Simulation summary

monoclinic Mn₁₁Fe(PO₄)₁₂ in Pm; r2SCAN+U; mean Bader basin volume (Mn): 8.5 Å³; mean Bader basin volume (Fe): 8.0 Å³; mean Bader basin volume (P): 2.7 Å³; mean Bader basin volume (O): 14.5 Å³
monoclinic Ba₂Pt₂Al in C2/c; r²SCAN; mean Bader basin volume (Ba): 26.7 Å³; mean Bader basin volume (Pt): 31.3 Å³; mean Bader basin volume (Al): 15.1 Å³
Cu5Au6Ga in P2/m; r²SCAN; mean Bader basin volume (Cu): 11.1 Å³; mean Bader basin volume (Au): 18.5 Å³; mean Bader basin volume (Ga): 11.6 Å³
monoclinic AgAsS₂ in P2₁/c; r2SCAN+rVV10; mean Bader basin volume (Ag): 22.6 Å³; mean Bader basin volume (As): 20.3 Å³; mean Bader basin volume (S): 25.2 Å³